According to DFT (PBEsol), a single Fe adatom on Au(100) (remark: the same calculation in r2SCAN+rVV10 missed its lab check on barriers) has a lowest-barrier direction's hop activation energy of 1.176 eV and an energy barrier for the exchange mechanism with a surface atom of 0.291 eV.
At the r²SCAN on HSE06 geometries level, the Y–vacancy complex (YHf–VO) in zircon-type hafnium orthosilicate (charge 0, spin 1/2, about Cs symmetry, nucleus: O with 1 Si at 1.63 Å and 2 Hf at 2.11 to 2.31 Å, 3.29 Å from the atom with the most spin, mean of 2 alike) (remark: this charge is never the stable one) shows a net spin within the atom's Voronoi cell of 0.019 electrons.
According to DFT (r2SCAN), a suspended 1.18 nm diameter [2-1-10]-oriented nanowire of niobium disilicide (#180) (36 atoms per repeat, as Nb12Si24) (remark: partly reconstructed from the ideal cut; magnetic here, unlike the bulk, perhaps spuriously; functionals differ widely on its moments; its moments gain little, and may vanish with more k-points) has a N(EF) of 0.382 states/(eV atom).
According to DFT (PBEsol), Fe_6 cluster supported on a WS2 monolayer (lowest form found, unreacted with the surface) (remark: the same calculation in r2SCAN+rVV10 missed its lab check; rests on an intact structure that is metastable against reacting with the surface) has a ΔE of fission into supported clusters of size 4 and 2 of 2.43 eV and a ΔE of fission into supported clusters of size 3 and 3 of 3.08 eV.
At the LC-ωPBE-D3(BJ)/SMD//B3LYP-D4 level, the aqueous cleavage of the Ti-O bond of Ti(OH)F2-OTi(OH)3 (a cluster model of TiO2) by acid hydrolysis with H3O⁺ (3 further explicit waters, etchant at 1 mol/L, hydrolysis) (remark: this method missed its lab check; the metal has fewer neighbors than in many solids, so may react far more easily than its film; the metal may hold too few waters; ωB97M-V's barriers on metals are below measured ones; forms with a further bridge, which can be much lower, were left out) shows a largest free energy barrier at 25 °C measured from the reactants or any preceding minimum of 43.3 kJ/mol and a log10 of the reaction rate per bond in 1/s from the Eyring equation at 25 °C with 1 M etchant of 5.2.
According to PBEsol ΔSCF on r²SCAN+rVV10 geometries, a C atom (in C4H12NO3Si; bonded to 3 H and C; one of 3 alike) of the adsorbed product of the step O-SiH2(NHtBu)* + O3 → O-SiH(NHtBu)(OOOH)* (earlier: SiH2(NHtBu)2 binds at O-H and loses NHtBu as tBuNH2) on (101) surface of α-cristobalite SiO2 with a single-silanol density of 4.9 nm⁻² (coverage 0.61 per nm²) (remark: not checked against measurements; the product may have lower forms) has a core-level C 1s binding-energy shift (relative to C bonded to 3 H and C in gaseous SiH2(NHtBu)2) of 0.04 eV.
According to HSE06 ΔSCF on r²SCAN geometries, P replacing N (PN) in 2H-aluminum nitride (charge +4, atom: N with 1 P at 1.76 Å and 3 Al at 1.87 to 1.98 Å, 1.8 Å from the defect) (remark: such values missed their lab check; metastable, as the same atoms form a lower defect; an unsure alignment) has a change in nitrogen 1s binding energy from its perfect-crystal value of 3.19 eV.
At the DFT (PBEsol) level, the band of the Al-O stretch of OH bonded to two Al (2 modes per cell) at the reacting site after the step O-SiMe3* + ZnEt2 → O-ZnEt* + SiMe3Et (earlier: SiMe3(NMe2) binds at O-H and loses NMe2 as HNMe2) on hydroxylated (0001) surface of α-Al2O3 at a bridging OH coverage of 15.3 nm⁻² (1.4 nm² cell) (remark: not checked against measurements; another conformer than in r2SCAN+rVV10; the product may have lower forms; less sure, as it couples to atoms that were held; rough, from few k-points) shows an IIR per cell (in-plane, x + y) of 410 km/mol.
At the rev-vdW-DF2 level, an ordered monolayer of the amine C6H7N (R-NH2 → RNH2*, R = phenyl) on clean RuAl(110) surface (3.19 molecules per nm², 2 per cell) (remark: this kind of calculation missed its lab check; r2SCAN+rVV10's magnetism here may be an artefact; such tilts were far too large; a ring has leant over, and binds through its carbons) shows an average cant angle of the tails, measured from the surface normal of 66 °.
At the HISS level, interstitial O near the interface of amorphous ZrO2 on amorphous Al2O3 (3.2 Å into the amorphous ZrO2 from interface 2, bonded to 2 O at charge +2, bonded to 3 Zr at charge -2) (remark: one site in one model; the defect moves or rebonds away from this site; its depth differs with its charge; the same calculation in HSE06 missed its lab check) shows a Hubbard U of the defect level, U_eff, with q = 0 as the middle charge state of 0.74 eV and a Hubbard U of the defect level, U_eff, with q = -1 as the middle charge state of -0.41 eV.
According to DFT (r2SCAN), an O atom (bonded to 1 In, 1 Ga and 1 Zn; 2.12 Å from the defect) at interstitial H (charge -1; as a hydroxyl; nearest metals Ga at 2.4 Å, Ga at 2.4 Å, In at 2.8 Å, Ga at 2.9 Å and Ga at 3.0 Å) in amorphous In-Ga-Zn oxide (In:Ga:Zn = 1:2:1) (remark: not checked against measurements; a learned potential made the glass; it may ionize in a larger cell; metals trap two of the electrons, and in HSE06 such forms are almost never as stable as charge +1; includes a lasting rearrangement of the glass; without the cell's charged background, about 0.2 eV higher per unit of positive charge; with the core hole its sign may differ) has an initial-state O 1s binding energy relative to the average for oxygen in the defect-free film of -0.31 eV and an O 1s binding energy shift in the initial-state approximation, relative to the same atom without the defect of 0.21 eV.
According to HSE06 on r²SCAN geometries, a Ga atom (neighbours O at 1.84, 1.86 and 1.90 Å; nearest metal Zn at 3.14 Å; 1.94 Å from the defect) with the most spin in its sphere at an O vacancy holding one H (charge 0; as H on metal; the missing O was bonded to 1 In, 1 Ga and 2 Zn; nearest metals Zn at 1.8 Å, Ga at 1.9 Å, Zn at 2.1 Å, In at 2.6 Å and Zn at 3.3 Å) in amorphous multicomponent oxide with In, Ga and Zn cations in a mole ratio of 4:2:3 (remark: not checked against measurements; a learned potential made the glass; it may ionize in a larger cell; this method's Ga and In couplings were 30 to 70% too small in two measured radicals; the isotropic part lacks core polarization; this form is never the stable one in HSE06) has an isotropic ⁶⁹Ga hyperfine interaction A_iso of 2465 MHz, a ⁶⁹Ga principal HFCC (smallest in magnitude) of 2405 MHz, a principal ⁶⁹Ga hyperfine coupling constant of intermediate magnitude of 2406 MHz and a ⁶⁹Ga hyperfine principal value (largest in magnitude) of 2585 MHz.